DFT results

At the r2SCAN meta-GGA level, Th2CuAuAl6 (P4mm) shows a NN Cu–Al separation of 2.37 Å, a NN Au–Al separation of 2.48 Å and a NN Th–Al separation of 3.20 Å.
According to r²SCAN+rVV10, Cs2Ac2US6 (C2/m) has a NN U–S separation of 2.72 Å, a NN Ac–S separation of 2.97 Å and a NN Cs–S separation of 3.53 Å.
According to r2SCAN meta-GGA, PdAu5Bi4 (I4) has a distance between nearest gold atoms of 2.78 Å, a NN Pd–Au separation of 2.82 Å and a NN Au–Bi separation of 2.90 Å.
At the r2SCAN meta-GGA level, ZrSnTe (I4/mmm) shows a distance between nearest tin atoms of 2.90 Å and a NN Zr–Te separation of 3.08 Å.